Task: estimate the r²SCAN result for GaB2AlN3As in Pm.
Answer: electron effective mass 0.28 m_e

Q: What does PBEsol give for ScAlPAs in Cc?
A: The electron effective mass is 2.04 m_e.

Task: estimate the rVV10 result for ordered In0.5Ga0.5S0.75Se0.25 in Cm.
Answer: electron effective mass 0.11 m_e

Task: estimate the r²SCAN result for HgMnSr2O2Se2 in Cm.
Answer: electron effective mass 0.23 m_e

Q: What does r²SCAN give for SnHfSr2O6 in C2/m?
A: The electron effective mass is 0.40 m_e.

Q: What does r2SCAN+D4 give for In3GaAlP5 in R3m?
A: The electron effective mass is 0.14 m_e.

Q: What does r2SCAN+SOC give for InLuC3N6 in R3c?
A: The electron effective mass is 0.88 m_e.

Task: estimate the PBEsol result for CsLi2ScBr6 in R-3 (remark: doubtful).
Answer: electron effective mass 2.78 m_e

Task: estimate the mBEEF result for HgSrC2O6 in R-3.
Answer: electron effective mass 0.95 m_e

Task: estimate the r²SCAN result for PbSr4Te4Se in Cm (remark: doubtful).
Answer: electron effective mass 0.21 m_e

Q: What does r²SCAN give for Sc2Te2Se in Cc (remark: doubtful)?
A: The electron effective mass is 0.92 m_e.

Task: estimate the HSE06 result for AuCuInGaTe3Se in P1.
Answer: electron effective mass 0.07 m_e